| crystal | symmetry | case | functional | remark | result |
|---|---|---|---|---|---|
| CoTiSi | Pnma | -1% uniaxial strain along [100] | LDA (VWN) | - | density of electronic states g(E) within roughly 0.4 eV on either side of the Fermi level 0.774 states/eV per atom |
| Sn2CrTi5O | Cm | - | HSE | - | density of electronic states g(E) within roughly 0.2 eV on either side of the Fermi level 0.514 states/eV per atom |
| AgNbHf | I4mm | - | r²SCAN | without LO-TO splitting | top zone-centre optical mode 196 cm-1 |
| ZrSi2-type HfGe2 | - | - | WC | doubtful: it includes the strain energy of another functional's geometry | E_form -0.6 eV/atom |
| TaLaMg2O6 | R-3 | at 10 GPa | LDA | - | computed minimum direct energy gap 4.320 eV |
| SrH4O2Br2 | C2/m | - | GGA-PBEsol | - | frequency of the lowest Γ-point optical mode (negative values denote imaginary frequencies) 26.32 cm-1; average electronic part of the relative permittivity 2.410; direction-averaged n(0) 1.552 |
| FeBa2O5 | I4mm | spins parallel | HSE | - | computed band gap 0.0 eV |
| PtV3Nb2 | Cmmm | - | GGA-PBEsol | - | density of electronic states g(E) within roughly 0.2 eV on either side of the Fermi level 0.875 states/eV per atom |
| GaIn3O | Pm-3m | on the lattice of Y3GaO | PBEsol+SOC | - | density of electronic states g(E) within roughly 0.2 eV on either side of the Fermi level 0.531 states/eV per atom |
| Hf5Fe4Ge | P4/mmm | - | GGA-PBEsol | - | D_calc 12.71 g/cm³; mean nearest-neighbor separation 2.697 angstrom; lattice constant a 3.042 angstrom; c lattice constant 16.78 angstrom; Ge-site bond length averaged over the 14 nearest neighbours 3.107 angstrom |
| Co3Ge | P63/mmc | - | vdW-DF-cx | - | density of electronic states g(E) within roughly 0.2 eV on either side of the Fermi level 1.613 states/eV per atom; spin polarization around the Fermi energy -70.84 %; highest spin magnetic moment among all atomic sites 1.076 μB |
| Zn2Hg2MgTe5 | R3m | R3m order with 36% unlike pairs | HSE | - | computed band gap 1.0 eV |
| C26H12F6P2S4 | P-1 | - | r2SCAN+D3(BJ) | - | hole effective mass (harmonic mean over directions) 3.156 mₑ; G_VRH 4.62 GPa; VRH-averaged elastic modulus E 12.27 GPa; Poisson's ratio (Hill) 0.327 |
| TaHfSi | P-62m | - | optPBE-vdW | - | volume per atom 18 Å3/atom |
| Sr2Pd4As3Pb | P-4m2 | - | r²SCAN | - | lattice constant a 4.460 angstrom; c lattice constant 10.64 angstrom; D_calc 8.102 g/cm³; mean nearest-neighbor separation 2.716 angstrom; shortest Pd nearest-neighbour distance 2.458 angstrom; longest center-to-vertex distance in the Pd coordination polyhedron 2.729 angstrom |
| PtRh4Si2 | R-3m | - | GGA-PBEsol | - | volume per atom 14 Å3/atom |